Calculated properties

Pb₅SSe₃Te in I4mm, tetragonal (under uniaxial strain of -0.75% in the [001] direction) was studied in HSE06 hybrid DFT, where its lowest optical phonon at the zone centre (negative if imaginary) equals -63.89 cm⁻¹. Within DFT (PBEsol), 211 MAX phase Ta₂AlC (under biaxial strain of -1% in the (112̄0) plane) is found to have a lowest optical phonon at the zone centre (negative if imaginary) of 66.45 cm⁻¹. BaZnGa₂Mg in I4̄m2, tetragonal was studied in SevenNet-0 (machine-learned potential) (remark: without LO-TO splitting), where its highest zone-center phonon equals 188 cm⁻¹. Within r2SCAN meta-GGA, Hf3N in P6322 is found to have a density of states within about 0.2 eV of the Fermi level of 0.330 states/eV per atom. Nb3Co in Pm-3n was studied in TM, where its density of states within about 0.2 eV of the Fermi level equals 0.825 states/eV per atom. Ba4SbBiO in I4mm was studied in SevenNet-0 (machine-learned potential), where its shear modulus (Hill average) equals 12.04 GPa, its Young's modulus (Hill average) equals 31.98 GPa, its elastic constant C11 equals 45.38 GPa, its elastic constant C12 equals 21.85 GPa, its elastic constant C13 equals 23.80 GPa and its elastic constant C33 equals 48.84 GPa. Within PET-OMat-S (machine-learned potential), BeCdSi₂P₄ in I4̄, tetragonal is found to have a shear modulus (Hill average) of 49.98 GPa, a Young's modulus (Hill average) of 124.7 GPa, an elastic constant C11 of 130.5 GPa, an elastic constant C12 of 57.09 GPa, an elastic constant C13 of 59.94 GPa and an elastic constant C33 of 125.9 GPa. InAl3P3As in P3m1 was studied in GFN1-xTB (tight binding) (remark: without LO-TO splitting), where its highest zone-center phonon equals 418 cm⁻¹. double perovskite Ba₂MgMoO₆ was studied in PET-MAD-S 1.6+D3(BJ) (machine-learned potential), where its volume equals 13.1 Å³ per atom. Ca₄Au₂SbP in P2/m, monoclinic (at the lattice parameters of Ca₄Au₂AsP) was studied in DFT (PBEsol) (remark: without LO-TO splitting), where its highest zone-center phonon equals 264 cm⁻¹. Within r2SCAN+D3(BJ)-ATM, BaSrLa₄Cd₂O₁₀ in I422, tetragonal (at the lattice parameters of BaSrLa₄Zn₂O₁₀) is found to have a theoretical band gap of 3.26 eV. Within r2SCAN meta-GGA, MgZr₃P in Pm3̄m, cubic is found to have a lowest optical phonon at the zone centre (negative if imaginary) of 60.68 cm⁻¹. LiRhSe₂ in P3̄m1, trigonal was studied in DFT (PBEsol), where its elastic Debye temperature equals 301.0 K. In2Ga2Al3As7 in R3m was studied in PET-MAD-S 1.6 (machine-learned potential), where its bulk modulus equals 63 GPa. Within spline MEAM (force field), Mo (molybdenum) in Im3̄m, cubic (under uniaxial strain of +1% in the [110] direction) is found to have an energy relative to the unstrained cell of 1.346 meV/atom and a uniaxial stress, positive in tension of 2.735 GPa. CdMg₄SSe₄ in I4̄m2, tetragonal was studied in HSE06 hybrid DFT, where its theoretical band gap equals 3.02 eV.